Task: estimate the r2SCAN+rVV10 result for CsMgBr3 in P63/mmc.
Answer: max. phonon frequency 336 1/cm, phonon band center 114 1/cm, Debye temperature ΘD based on the mean phonon frequency ⟨ω⟩ 219 K, max. phononic bandgap width 28 1/cm, phonon zero-point energy EZP 21.2 meV per atom and specific isochoric heat capacity cv at T = 298 K 0.303 kJ/(kg K)

Q: What does r2SCAN give for Sr2AgP2O8 in C2/m?
A: The max. phonon frequency is 1147 1/cm, the maximum longitudinal phonon frequency at the Gamma point is 1130 1/cm, the phonon band center is 427 1/cm, the Debye temperature ΘD based on the mean phonon frequency ⟨ω⟩ is 818 K, the max. phononic bandgap width is 291 1/cm and the phonon zero-point energy EZP is 79.3 meV per atom.